According to RPBE//r²SCAN+rVV10, the reaction SiMe2(nOct)(NMe2) → C12H28NSi* + H* (by C-H scission; SiMe2(nOct)(NMe2) = (dimethylamino)dimethyl(octyl)silane) on bare Ru(0001) (1.57 nm² cell) (remark: not checked against measurements) has a reaction energy (from the separated reactants to the adsorbed products, with the surface annealed) of 0.76 eV.
At the r2SCAN level, the (312) twin boundary in θ-CuAl2 (remark: not checked against measurements; the cut leaves faces that lie above the crystal's plain ones) shows a work of separation of 2.34 J/m².
At the r²SCAN+rVV10 level, Cd_Ga in free-standing monolayer GaSe (remark: not checked against measurements) shows a formation energy when neutral (from hcp Cd and solid Ga) of 1.25 eV.
According to scalar-relativistic CCSD(T), a neutral Zr atom interacting with a neutral Te atom in vacuum (lowest electronic state found, head-on collision, by centre-of-mass energy) (remark: not checked against measurements) has a distance of closest approach (at 1000 eV) of 0.704 Å and a distance of closest approach (at 3000 eV) of 0.4999 Å.
At the r²SCAN+rVV10 level, Pd_4 on TiN(111) with the next N plane completely substituted by NH groups (lowest form found, unreacted with the surface) (remark: this method missed its lab check; this method wrongly makes the bulk metal magnetic; an idealized termination) shows an energy per atom relative to the bulk metal of 2.02 eV.
According to LAK on r²SCAN geometries, an O atom (bonded to 2 In and 1 Ga; to 3 In and 1 Ga without the defect; 2.35 Å from the defect) at an O vacancy (charge +2; the missing O was bonded to 3 In and 1 Ga; nearest metals Ga at 2.0 Å, In at 2.3 Å, In at 2.5 Å, In at 2.7 Å and In at 3.3 Å) in amorphous indium gallium oxide with an atomic In:Ga ratio of 1:1 (remark: such values missed their lab check; a learned potential made the glass) has a quadrupole coupling C_Q of ¹⁷O of 4.94 MHz.
According to r²SCAN-D4/SMD//B3LYP-D4, the Si(OH)3-OSiH3 + HF2⁻ + NH4⁺ reaction (aqueous, Si-O cleavage, SiO2 cluster model) (3 further explicit waters, etchant at 1 mol/L, its parts already together, associative path) (remark: this method missed its lab check; the change with temperature is unreliable) has a log10 of the Eyring rate per bond in s⁻¹ (80 °C, 1 mol/L of preassociated etchant) of 4.8.
At the r²SCAN+rVV10 level, polar orthorhombic (Pca21) Hf0.5Zr0.5O2 with Gd on 12.5% of the cation sites and Ta on 12.5% of the cation sites (stress-free, one quasi-random Hf12Zr12Gd4Ta4O64 cell) (remark: not checked against measurements) shows a lattice constant a of 5.271 Å, a lattice constant b of 5.071 Å and a lattice constant c of 5.094 Å.